{"formula": "amorphous indium gallium zinc oxide with an atomic ratio of In:Ga:Zn = 3:2:1", "case": "Ga atom (bonded to 5 O; 2.51 Å from the defect) at interstitial H (charge -1; as a hydroxyl; nearest metals Zn at 2.3 Å, Ga at 2.5 Å, In at 2.7 Å, In at 2.7 Å and In at 2.7 Å)", "xc": "r2SCAN", "remark": "not checked against measurements; a learned potential made the glass; it may ionize in a larger cell; metals trap two of the electrons, and in HSE06 such forms are almost never as stable as charge +1; includes a lasting rearrangement of the glass; without the cell's charged background, about 0.2 eV higher per unit of positive charge; with the core hole its sign may differ", "initial-state Ga 1s core-level shift (CLS) from the mean Ga binding energy in the defect-free film [eV]": -0.10, "Ga 1s BE shift (initial state only, same atom, defective minus pristine) [eV]": -0.01}
{"formula": "InGaZnO₄ quenched into the amorphous state at 3 K ps⁻¹", "case": "Ga atom (bonded to 4 O; 3.55 Å from the defect) at an O vacancy holding one H (charge +1; as H on metal; the missing O was bonded to 3 In and 1 Zn; nearest metals Zn at 2.0 Å, In at 2.0 Å, In at 2.7 Å, In at 3.1 Å and Ga at 3.3 Å)", "xc": "r2SCAN", "remark": "not checked against measurements; a learned potential made the glass; without the cell's charged background, about 0.2 eV higher per unit of positive charge; with the core hole its sign may differ", "initial-state Ga 1s core-level shift (CLS) from the mean Ga binding energy in the defect-free film [eV]": -0.10, "Ga 1s BE shift (initial state only, same atom, defective minus pristine) [eV]": 0.01}
{"formula": "a-Ga-Zn-O (cation ratio Ga:Zn = 2:1)", "case": "Ga atom (bonded to 4 O; 3.40 Å from the defect) (the higher in shift of 2 such) at an O vacancy holding two H (charge 0; as two H on metals; the missing O was bonded to 3 Ga; nearest metals Ga at 1.9 Å, Ga at 2.0 Å, Ga at 2.4 Å, Ga at 3.3 Å and Ga at 3.4 Å)", "xc": "r2SCAN", "remark": "not checked against measurements; a learned potential made the glass; with the core hole its sign may differ", "initial-state Ga 1s core-level shift (CLS) from the mean Ga binding energy in the defect-free film [eV]": 0.13, "Ga 1s BE shift (initial state only, same atom, defective minus pristine) [eV]": -0.07}
{"formula": "a-In-Ga-O (cation ratio In:Ga = 3:1)", "case": "Ga atom (bonded to 5 O; 2.77 Å from the defect) at interstitial H (charge -1; as H on metal; nearest metals In at 1.8 Å, In at 1.9 Å, Ga at 2.8 Å, Ga at 3.0 Å and Ga at 3.7 Å)", "xc": "r2SCAN", "remark": "not checked against measurements; a learned potential made the glass; usually not the lowest form at this charge; without the cell's charged background, about 0.2 eV higher per unit of positive charge; with the core hole its sign may differ", "initial-state Ga 1s core-level shift (CLS) from the mean Ga binding energy in the defect-free film [eV]": -0.10, "Ga 1s BE shift (initial state only, same atom, defective minus pristine) [eV]": -0.07}
{"formula": "amorphous In-Ga-Zn oxide (In:Ga:Zn = 1:3:6)", "case": "Ga atom (bonded to 4 O; 3.14 Å from the defect) at interstitial H (charge +1; as a hydroxyl; nearest metals Ga at 2.4 Å, Zn at 2.4 Å, Ga at 2.6 Å, In at 2.9 Å and Ga at 3.1 Å)", "xc": "r2SCAN", "remark": "not checked against measurements; a learned potential made the glass; without the cell's charged background, about 0.2 eV higher per unit of positive charge; with the core hole its sign may differ", "initial-state Ga 1s core-level shift (CLS) from the mean Ga binding energy in the defect-free film [eV]": 0.07, "Ga 1s BE shift (initial state only, same atom, defective minus pristine) [eV]": 0.04}
{"formula": "amorphous In-Ga-Zn oxide (In:Ga:Zn = 2:1:2)", "case": "Ga atom (neighbours O at 1.85, 1.91, 1.94 and 1.96 Å; H at 1.69 Å; nearest metal Ga at 2.85 Å; 1.69 Å from the defect) at interstitial H (charge -1; as H on metal; nearest metals Ga at 1.7 Å, In at 1.9 Å, In at 3.0 Å, Ga at 3.0 Å and In at 3.2 Å)", "xc": "r2SCAN", "remark": "not checked against measurements; a learned potential made the glass; usually not the lowest form at this charge; without the cell's charged background, about 0.2 eV higher per unit of positive charge; with the core hole its sign may differ", "initial-state Ga 1s core-level shift (CLS) from the mean Ga binding energy in the defect-free film [eV]": -0.13, "Ga 1s BE shift (initial state only, same atom, defective minus pristine) [eV]": 0.12}
{"formula": "a-Ga-Zn-O (cation ratio Ga:Zn = 1:2)", "case": "Ga atom (bonded to 4 O; 3.12 Å from the defect) at an O vacancy (charge +2; the missing O was bonded to 1 Ga and 2 Zn; nearest metals Zn at 2.5 Å, Zn at 2.5 Å, Ga at 2.9 Å, Ga at 3.1 Å and Ga at 3.4 Å)", "xc": "r2SCAN", "remark": "not checked against measurements; a learned potential made the glass; includes a lasting rearrangement of the glass; without the cell's charged background, about 0.2 eV higher per unit of positive charge; with the core hole its sign may differ", "initial-state Ga 1s core-level shift (CLS) from the mean Ga binding energy in the defect-free film [eV]": 0.08, "Ga 1s BE shift (initial state only, same atom, defective minus pristine) [eV]": 0.05}
{"formula": "a-Ga-Zn-O (cation ratio Ga:Zn = 1:5)", "case": "Ga atom (with a share of the trapped electrons; neighbours O at 1.84, 1.89 and 1.95 Å; nearest metal Zn at 2.34 Å; 2.46 Å from the defect) at an O vacancy holding one H (charge -1; as H on metal; the missing O was bonded to 2 Ga and 1 Zn; nearest metals Ga at 1.7 Å, Zn at 1.8 Å, Ga at 2.5 Å, Zn at 3.1 Å and Zn at 3.3 Å)", "xc": "r2SCAN", "remark": "not checked against measurements; a learned potential made the glass; metals trap two of the electrons, and in HSE06 such forms are almost never as stable as charge +1; without the cell's charged background, about 0.2 eV higher per unit of positive charge; with the core hole its sign may differ", "initial-state Ga 1s core-level shift (CLS) from the mean Ga binding energy in the defect-free film [eV]": 0.05, "Ga 1s BE shift (initial state only, same atom, defective minus pristine) [eV]": 0.02}
{"formula": "Ga₂O₃ in the amorphous phase", "case": "Ga atom (bonded to 5 O; 3.49 Å from the defect) at interstitial H (charge -1; as H on metal; nearest metals Ga at 1.5 Å, Ga at 2.7 Å, Ga at 2.9 Å, Ga at 3.1 Å and Ga at 3.4 Å)", "xc": "r2SCAN", "remark": "not checked against measurements; a learned potential made the glass; usually not the lowest form at this charge; without the cell's charged background, about 0.2 eV higher per unit of positive charge; with the core hole its sign may differ", "initial-state Ga 1s core-level shift (CLS) from the mean Ga binding energy in the defect-free film [eV]": -0.17, "Ga 1s BE shift (initial state only, same atom, defective minus pristine) [eV]": 0.03}
{"formula": "a-In-Ga-O (cation ratio In:Ga = 1:5)", "case": "Ga atom (bonded to 5 O; to 4 O without the defect; 2.60 Å from the defect) at interstitial H (charge -1; as a hydroxyl; nearest metals Ga at 2.6 Å, Ga at 2.6 Å, Ga at 2.7 Å, Ga at 2.8 Å and Ga at 2.8 Å)", "xc": "r2SCAN", "remark": "not checked against measurements; a learned potential made the glass; metals trap two of the electrons, and in HSE06 such forms are almost never as stable as charge +1; includes a lasting rearrangement of the glass; without the cell's charged background, about 0.2 eV higher per unit of positive charge; with the core hole its sign may differ", "initial-state Ga 1s core-level shift (CLS) from the mean Ga binding energy in the defect-free film [eV]": 0.08, "Ga 1s BE shift (initial state only, same atom, defective minus pristine) [eV]": -0.16}
{"formula": "amorphous indium gallium zinc oxide with an atomic ratio of In:Ga:Zn = 1:3:2", "case": "Ga atom (bonded to 4 O; 3.37 Å from the defect) at an O vacancy holding one H (charge -1; as H on metal; the missing O was bonded to 1 In, 1 Ga and 2 Zn; nearest metals Ga at 1.5 Å, Zn at 1.9 Å, Zn at 2.6 Å, In at 2.7 Å and Ga at 3.6 Å)", "xc": "r2SCAN", "remark": "not checked against measurements; a learned potential made the glass; it may ionize in a larger cell; metals trap two of the electrons, and in HSE06 such forms are almost never as stable as charge +1; without the cell's charged background, about 0.2 eV higher per unit of positive charge; with the core hole its sign may differ", "initial-state Ga 1s core-level shift (CLS) from the mean Ga binding energy in the defect-free film [eV]": -0.08, "Ga 1s BE shift (initial state only, same atom, defective minus pristine) [eV]": -0.28}
{"formula": "amorphous indium gallium zinc oxide with an atomic ratio of In:Ga:Zn = 3:1:2", "case": "Ga atom (bonded to 4 O; 2.89 Å from the defect) at an O vacancy (charge +2; the missing O was bonded to 1 In, 1 Ga and 2 Zn; nearest metals Zn at 2.3 Å, In at 2.7 Å, Zn at 2.7 Å, Ga at 2.9 Å and Ga at 3.3 Å)", "xc": "r2SCAN", "remark": "not checked against measurements; a learned potential made the glass; without the cell's charged background, about 0.2 eV higher per unit of positive charge; with the core hole its sign may differ", "initial-state Ga 1s core-level shift (CLS) from the mean Ga binding energy in the defect-free film [eV]": 0.12, "Ga 1s BE shift (initial state only, same atom, defective minus pristine) [eV]": -0.09}
{"formula": "a-In-Ga-O (cation ratio In:Ga = 1:2)", "case": "Ga atom (bonded to 4 O; to 5 O without the defect; 1.79 Å from the defect) at an O vacancy (charge +2; the missing O was bonded to 1 In and 2 Ga; nearest metals Ga at 1.8 Å, Ga at 2.2 Å, In at 2.7 Å, Ga at 3.5 Å and Ga at 3.5 Å)", "xc": "r2SCAN", "remark": "not checked against measurements; a learned potential made the glass; includes a lasting rearrangement of the glass; without the cell's charged background, about 0.2 eV higher per unit of positive charge; with the core hole its sign may differ", "initial-state Ga 1s core-level shift (CLS) from the mean Ga binding energy in the defect-free film [eV]": 0.22, "Ga 1s BE shift (initial state only, same atom, defective minus pristine) [eV]": -0.12}
{"formula": "amorphous indium gallium zinc oxide with an atomic ratio of In:Ga:Zn = 1:2:1", "case": "Ga atom (bonded to 5 O; to 4 O without the defect; 2.58 Å from the defect) at interstitial H (charge -1; as a hydroxyl; nearest metals Ga at 2.5 Å, Ga at 2.6 Å, Zn at 2.6 Å, In at 2.8 Å and Ga at 2.8 Å)", "xc": "r2SCAN", "remark": "not checked against measurements; a learned potential made the glass; it may ionize in a larger cell; metals trap two of the electrons, and in HSE06 such forms are almost never as stable as charge +1; without the cell's charged background, about 0.2 eV higher per unit of positive charge; with the core hole its sign may differ", "initial-state Ga 1s core-level shift (CLS) from the mean Ga binding energy in the defect-free film [eV]": -0.13, "Ga 1s BE shift (initial state only, same atom, defective minus pristine) [eV]": 0.05}
{"formula": "a-In-Ga-O (cation ratio In:Ga = 1:1)", "case": "Ga atom (neighbours O at 1.85, 1.90, 1.95 and 2.02 Å; H at 1.68 Å; nearest metal In at 3.11 Å; 1.68 Å from the defect) at an O vacancy holding one H (charge +1; as H on metal; the missing O was bonded to 1 In and 3 Ga; nearest metals Ga at 1.8 Å, In at 2.0 Å, Ga at 2.5 Å, Ga at 2.7 Å and Ga at 3.0 Å)", "xc": "r2SCAN", "remark": "not checked against measurements; a learned potential made the glass; without the cell's charged background, about 0.2 eV higher per unit of positive charge; with the core hole its sign may differ", "initial-state Ga 1s core-level shift (CLS) from the mean Ga binding energy in the defect-free film [eV]": 0.33, "Ga 1s BE shift (initial state only, same atom, defective minus pristine) [eV]": 0.35}
{"formula": "amorphous indium gallium zinc oxide with an atomic ratio of In:Ga:Zn = 1:4:1", "case": "Ga atom (bonded to 4 O; 3.65 Å from the defect) at interstitial H (charge -1; as H on metal; nearest metals Ga at 1.6 Å, Zn at 2.5 Å, Ga at 2.7 Å, In at 2.9 Å and In at 3.3 Å)", "xc": "r2SCAN", "remark": "not checked against measurements; a learned potential made the glass; usually not the lowest form at this charge; without the cell's charged background, about 0.2 eV higher per unit of positive charge; with the core hole its sign may differ", "initial-state Ga 1s core-level shift (CLS) from the mean Ga binding energy in the defect-free film [eV]": -0.04, "Ga 1s BE shift (initial state only, same atom, defective minus pristine) [eV]": -0.36}
{"formula": "amorphous Ga-Zn oxide (Ga:Zn = 5:1)", "case": "Ga atom (bonded to 5 O; 3.75 Å from the defect) at an O vacancy (charge 0; the missing O was bonded to 2 Ga and 1 Zn; nearest metals Ga at 1.6 Å, Ga at 1.8 Å, Zn at 2.5 Å, Ga at 3.0 Å and Ga at 3.3 Å)", "xc": "r2SCAN", "remark": "not checked against measurements; a learned potential made the glass; with the core hole its sign may differ", "initial-state Ga 1s core-level shift (CLS) from the mean Ga binding energy in the defect-free film [eV]": 0.19, "Ga 1s BE shift (initial state only, same atom, defective minus pristine) [eV]": -0.10}
{"formula": "amorphous indium gallium zinc oxide with an atomic ratio of In:Ga:Zn = 5:1:3", "case": "Ga atom (bonded to 4 O; 2.76 Å from the defect) at interstitial H (charge +1; as a hydroxyl; nearest metals Zn at 2.4 Å, In at 2.7 Å, Ga at 2.8 Å, In at 2.8 Å and Zn at 3.0 Å)", "xc": "r2SCAN", "remark": "not checked against measurements; a learned potential made the glass; without the cell's charged background, about 0.2 eV higher per unit of positive charge; with the core hole its sign may differ", "initial-state Ga 1s core-level shift (CLS) from the mean Ga binding energy in the defect-free film [eV]": 0.20, "Ga 1s BE shift (initial state only, same atom, defective minus pristine) [eV]": -0.11}
{"formula": "amorphous In-Ga-Zn oxide (In:Ga:Zn = 1:1:4)", "case": "Ga atom (neighbours O at 1.83, 1.89, 2.01 and 2.16 Å; H at 1.58 Å; nearest metal In at 2.90 Å; 1.58 Å from the defect) at an O vacancy holding one H (charge +1; as H on metal; the missing O was bonded to 1 Ga and 3 Zn; nearest metals Ga at 1.7 Å, Zn at 1.9 Å, Zn at 2.5 Å, Zn at 2.6 Å and Zn at 3.2 Å)", "xc": "r2SCAN", "remark": "not checked against measurements; a learned potential made the glass; includes a lasting rearrangement of the glass; without the cell's charged background, about 0.2 eV higher per unit of positive charge; with the core hole its sign may differ", "initial-state Ga 1s core-level shift (CLS) from the mean Ga binding energy in the defect-free film [eV]": 0.46, "Ga 1s BE shift (initial state only, same atom, defective minus pristine) [eV]": 0.19}
{"formula": "amorphous indium gallium zinc oxide with an atomic ratio of In:Ga:Zn = 10:1:1", "case": "Ga atom (bonded to 4 O; 3.82 Å from the defect) at an O vacancy holding two H (charge 0; as two H on metals; the missing O was bonded to 2 In, 1 Ga and 1 Zn; nearest metals Ga at 2.2 Å, Zn at 2.2 Å, In at 2.2 Å, In at 2.3 Å and In at 3.6 Å)", "xc": "r2SCAN", "remark": "not checked against measurements; a learned potential made the glass; with the core hole its sign may differ", "initial-state Ga 1s core-level shift (CLS) from the mean Ga binding energy in the defect-free film [eV]": 0.13, "Ga 1s BE shift (initial state only, same atom, defective minus pristine) [eV]": -0.02}
{"formula": "amorphous indium gallium zinc oxide with an atomic ratio of In:Ga:Zn = 4:2:3", "case": "Ga atom (bonded to 4 O; to 5 O without the defect; 2.50 Å from the defect) at an O vacancy (charge +2; the missing O was bonded to 2 In, 1 Ga and 1 Zn; nearest metals Zn at 2.0 Å, In at 2.3 Å, In at 2.4 Å, Ga at 2.5 Å and Ga at 2.7 Å)", "xc": "r2SCAN", "remark": "not checked against measurements; a learned potential made the glass; without the cell's charged background, about 0.2 eV higher per unit of positive charge; with the core hole its sign may differ", "initial-state Ga 1s core-level shift (CLS) from the mean Ga binding energy in the defect-free film [eV]": 0.41, "Ga 1s BE shift (initial state only, same atom, defective minus pristine) [eV]": 0.09}
{"formula": "amorphous indium gallium zinc oxide with an atomic ratio of In:Ga:Zn = 2:2:1", "case": "Ga atom (bonded to 5 O; 3.16 Å from the defect) at interstitial H (charge +1; as a hydroxyl; nearest metals Ga at 2.4 Å, Ga at 2.4 Å, In at 2.9 Å, In at 3.1 Å and Ga at 3.1 Å)", "xc": "r2SCAN", "remark": "not checked against measurements; a learned potential made the glass; without the cell's charged background, about 0.2 eV higher per unit of positive charge; with the core hole its sign may differ", "initial-state Ga 1s core-level shift (CLS) from the mean Ga binding energy in the defect-free film [eV]": -0.03, "Ga 1s BE shift (initial state only, same atom, defective minus pristine) [eV]": 0.15}
{"formula": "amorphous In-Ga-Zn oxide (In:Ga:Zn = 2:3:1)", "case": "Ga atom (bonded to 4 O; 3.96 Å from the defect) at an O vacancy holding one H (charge +1; as H on metal; the missing O was bonded to 1 In, 2 Ga and 1 Zn; nearest metals Ga at 2.0 Å, Ga at 2.2 Å, Zn at 2.2 Å, In at 2.6 Å and Ga at 2.9 Å)", "xc": "r2SCAN", "remark": "not checked against measurements; a learned potential made the glass; includes a lasting rearrangement of the glass; without the cell's charged background, about 0.2 eV higher per unit of positive charge; with the core hole its sign may differ", "initial-state Ga 1s core-level shift (CLS) from the mean Ga binding energy in the defect-free film [eV]": -0.31, "Ga 1s BE shift (initial state only, same atom, defective minus pristine) [eV]": 0.24}
{"formula": "amorphous indium gallium zinc oxide with an atomic ratio of In:Ga:Zn = 2:1:1", "case": "Ga atom (bonded to 4 O; 3.59 Å from the defect) at an O vacancy holding two H (charge 0; as two H on metals; the missing O was bonded to 3 In and 1 Zn; nearest metals In at 2.0 Å, In at 2.2 Å, In at 2.3 Å, Zn at 3.1 Å and Ga at 3.6 Å)", "xc": "r2SCAN", "remark": "not checked against measurements; a learned potential made the glass; with the core hole its sign may differ", "initial-state Ga 1s core-level shift (CLS) from the mean Ga binding energy in the defect-free film [eV]": -0.26, "Ga 1s BE shift (initial state only, same atom, defective minus pristine) [eV]": 0.13}